Simulation summary

- K2ClBr (R-3m): PBEsol+D3(BJ) mean atomic volume 31 Å³/atom
- ilmenite-type zinc tin trioxide: DFT-PBEsol (remark: doubtful: it includes the strain energy of another functional's geometry) E_f -1.4 eV atom⁻¹
- ZnAl (Cm), -0.5% biaxial strain in the (001) plane: DFT-PBE average DOS within approximately ±0.2 eV of the Fermi level 0.322 states/eV per atom, energy difference ΔE with respect to the unstrained lattice 0.455 meV atom⁻¹, average in-plane stress (tensile positive) -0.665 GPa
- HfNiGe (F-43m), -2% biaxial strain in the (001) plane: DFT-PBEsol lowest q = 0 optical phonon frequency ν_opt (minus sign if imaginary) 190.7 cm^-1